With PBEsol on HSE06 geometries, we obtain for substitutional Ni (Ni<sub>Si</sub>) in diamond cubic Si (Fd-3m) (charge -2, spin 1, about C3v symmetry, nucleus: Si with 4 Si at 2.36 Å, 5.9 Å from the atom with the most spin, mean of 6 alike) (remark: the isotropic part lacks core polarization) an isotropic ²⁹Si hyperfine coupling a of -17.0 MHz and an axial ²⁹Si hyperfine coupling b (A∥ = a + 2b) of -1.69 MHz.
Calculations on the C–B complex (C<sub>Si</sub>–B<sub>Si</sub>) in β-N<sub>4</sub>Si<sub>3</sub> (charge 0, spin 1/2, about C1 symmetry, nucleus: Si with 4 N at 1.72 to 1.73 Å, 1.72 Å from the atom with the most spin, the higher in isotropic coupling's size of 2 such) with HSE06 (remark: the isotropic part lacks core polarization) yield an isotropic ²⁹Si hyperfine coupling a of 32.3 MHz and an axial ²⁹Si hyperfine coupling b (A∥ = a + 2b) of 0.57 MHz.
With DD-PBE0 on HSE06 geometries, we obtain for Ag in an interstitial position (Ag<sub>i</sub>) in alpha-quartz O<sub>2</sub>Si (charge +2, spin 1/2, about C2 symmetry, nucleus: Si with 4 O at 1.57 to 1.69 Å, 2.88 Å from the atom with the most spin, mean of 2 alike) (remark: the isotropic part lacks core polarization) an isotropic ²⁹Si hyperfine coupling a of 6.57 MHz and an axial ²⁹Si hyperfine coupling b (A∥ = a + 2b) of 0.35 MHz.
With r2SCAN on HSE06 geometries, we obtain for a Si-site vacancy (V<sub>Si</sub>) in 4H-CSi (4H polytype, charge -2, spin 1, on the quasi-cubic site of Si, about Cs symmetry, nucleus: Si with 4 C at 1.82 to 1.91 Å, 3.68 Å from the atom with the most spin, mean of 4 alike) (remark: not fully relaxed; the isotropic part lacks core polarization) an isotropic ²⁹Si hyperfine coupling a of 13.2 MHz and an axial ²⁹Si hyperfine coupling b (A∥ = a + 2b) of 0.32 MHz.
Calculations on the vacancy–C complex (V<sub>O</sub>–C<sub>N</sub>) in sinoite (N<sub>2</sub>OSi<sub>2</sub>) (charge 0, spin 1/2, about C1 symmetry, nucleus: Si with 3 N at 1.74 to 1.76 Å, 3.9 Å from the atom with the most spin) with HSE06 (remark: the isotropic part lacks core polarization) yield an isotropic ²⁹Si hyperfine coupling a of -33.0 MHz and an axial ²⁹Si hyperfine coupling b (A∥ = a + 2b) of -2.67 MHz.